Computed values

With scalar-relativistic r²SCAN, we obtain for an isolated pair of neutral B and N atoms (lowest electronic state found, positive if the N end is positive) a dipole moment (0.6 Å apart) of -0.01 D, a dipole moment (0.7 Å apart) of 0.32 D, a dipole moment (0.8 Å apart) of 0.33 D, a dipole moment (0.9 Å apart) of -0.10 D, a dipole moment (1 Å apart) of -0.83 D and a dipole moment (1.1 Å apart) of -1.34 D.
With r2SCAN meta-GGA, we obtain for polar orthorhombic (Pca21) Hf0.5Zr0.5O2 with La on 12.5% of the cation sites, Si on 6.25% of the cation sites and compensating vacancies on 3.12% of the O sites (stress-free, one quasi-random Hf13Zr13La4Si2O62 cell) (remark: not checked against measurements; the polar phase is strongly distorted) a mean optical permittivity of 4.61.
With DFT (PBEsol), we obtain for wurtzite AlN with La on 8.33% of the cation sites ((0001) film at +1% biaxial strain, one quasi-random Al44La4N48 cell, single domain) (remark: not checked against measurements) an elastic constant C11 of 301 GPa, an elastic constant C12 of 120 GPa, an elastic constant C13 of 106 GPa, an elastic constant C33 of 289 GPa and an elastic constant C44 of 93 GPa.
With one-shot HSE06 on r²SCAN+rVV10 orbitals and geometries, we obtain for an isolated slab with 6 metal-atom layers built from bulk ferroelectric Pca21 HfO2 in the (001) orientation (polar axis c, with 1 × (OH⁻ added on the positive face and H⁺ added on the negative face) per 26 Å² cell) (remark: not checked against measurements; sensitive to the arrangement of H; the k-mesh can miss a band edge) an ionisation energy (polarization's positive face) of 7.28 eV, an ionisation energy (polarization's negative face) of 7.18 eV, an electron affinity (polarization's positive face) of 2.14 eV, an electron affinity (polarization's negative face) of 2.04 eV and a calculated band gap (counting any surface states) of 5.1 eV.
With optB88-vdW//rev-vdW-DF2, we obtain for the reaction Mo(acac)3(g) + 9/4 Zn(C2H5)2(g) → Mo(s) + 9/4 Zn(g) + 9/4 CHCCCH(g) + 9/2 C2H4(g) + 6 CO(g) + 21/2 H2(g) (acac: acetylacetonate) (remark: this method missed its lab check, putting depositions too far uphill) an electronic reaction energy of 24.99 eV, a reaction free energy with each gas at 1 bar (200 °C) of 7.21 eV, a reaction free energy with each gas at 1 bar (300 °C) of 4.12 eV and a reaction free energy with each gas at 1 bar (400 °C) of 1.03 eV.
Calculations on the transfer of CH3N(CH3)CH2C(CH3)O from adsorbed Ni(CH3N(CH3)CH2C(CH3)O) onto the Si-terminated NiSi2(111) surface leaving Ni as an adatom with RPBE//rev-vdW-DF2 (remark: this method puts whole depositions too far uphill) yield a reaction energy (each species adsorbed separately) of 0.17 eV.
Calculations on Zr-doped wurtzite Al0.75Sc0.25N with Zr on 6.25% of cation sites and charge-compensating vacancies on 2.08% of cation sites ((0001) film at -3% biaxial strain, one quasi-random Al32Sc12Zr3N48 cell, single domain) with DFT (PBEsol) (remark: not checked against measurements) yield an elastic constant C11 of 306 GPa, an elastic constant C12 of 170 GPa, an elastic constant C13 of 131 GPa, an elastic constant C33 of 244 GPa and an elastic constant C44 of 77 GPa.
With transition-state theory on rev-vdW-DF2//r²SCAN+rVV10, we obtain for the reaction N-H* + Mo(NMe2)4 → N-Mo(NMe2)3* + HNMe2 (Mo(NMe2)4 = tetrakis(dimethylamido)molybdenum) on β-Si3N4(0001) with surface group densities of 6.0 nm⁻² (OH) and 6.0 nm⁻² (NH) (1.50 nm² cell, gas at 10 Pa) (remark: this method missed its lab check on sticking probabilities; a higher saddle may lie on the way; an unconfirmed saddle; its electronic state is in doubt; the slab has a lower form; with estimated vibrations) a log10 of the rate constant of the reaction from the adsorbed state in s⁻¹ (250 °C) of -2.8.
Calculations on the reaction C6H6N* + H* → aniline at a full inhibitor layer of aniline (bound by aniline + OH* → C6H6N* + H2O; 4.5 per nm²) on amorphous Al2O3 with 7.2 OH per nm² (1.11 nm² cell) with r²SCAN+rVV10 (remark: one patch of a glass that a learned potential made; the slab has a lower form) yield a Bader charge of the reacting O atom at the transition state of -1.58 e, a Bader charge of the reacting Al atom at the transition state of 2.56 e, a Bader charge of the reacting H atom at the transition state of 0.60 e and a Bader charge of the reacting N atom at the transition state of -1.43 e.
With r2SCAN meta-GGA, we obtain for the coincidence interface of C54 TiSi2(001) with Si-terminated 3C-SiC(111) (matched at 3:7 surface cells, rotated by 10.7°, SiC strained by 1.6% and 1%, with a the shortest axis and c the longest) (remark: not checked against measurements; an idealized interface) a work of cleaving inside the TiSi2, leaving its interfacial layer attached of 2.85 J/m².
With optB88-vdW//PBE0-D3(BJ), we obtain for the gas-phase reaction RuCl4 → RuCl3 + Cl (remark: not checked against measurements; a ground state's spin is unsure) a reaction enthalpy at 298 K of 284.4 kJ/mol.
Calculations on As on N's site in Si2ON2 (Cmc21) with r2SCAN meta-GGA yield a distance from the As atom to its nearest neighbour, Si (charge -2) of 2.20 Å and a displacement of the As atom from the lattice site (charge -2) of 2.26 Å.
Calculations on the reaction SiH4(g) → SiH3* + H* (dissociative adsorption) at the two atoms of one dimer (bare Si and bare Si) on clean (2×1)-reconstructed Si0.75Ge0.25(001) under −1.0% epitaxial strain, matched to Si (2.36 nm² cell) with r²SCAN+rVV10 (remark: not checked against measurements; one random arrangement of the alloy) yield an adsorption energy before reaction (negative if bound) of -0.47 eV and a reaction energy (from the separated reactants to the product) of -2.21 eV.
With ωB97M-V//ωB97X-D3(BJ), we obtain for gaseous InMe(OAc) (name: (acetato)(methyl)indium) a In 5s share of the orbital emptied by vertical ionization of 33 %, a In 5p share of the orbital emptied by vertical ionization of 31 %, a C 2p share of the orbital emptied by vertical ionization of 19 %, a O 2p share of the orbital emptied by vertical ionization of 7 %, a share of the orbital emptied by vertical ionization that lies outside the free atoms' occupied shells of 6 % and a root-mean-square radius of the orbital emptied by vertical ionization of 2.0 Å.
Calculations on the surface reaction CH3C(CH3)OH_ads → CH3C(CH2)OH_ads + H_ads on single-crystal Ru(0001) with RPBE//rev-vdW-DF2 (remark: not checked against measurements) yield a reaction energy (each species adsorbed separately) of -0.39 eV.
With ωB97M-V without VV10//ωB97X-D3(BJ), we obtain for gaseous AuMe2(PMe3) (name: dimethyl(trimethylphosphine)gold) (remark: not checked against measurements) a mean static electronic polarizability of 20.4 Å³.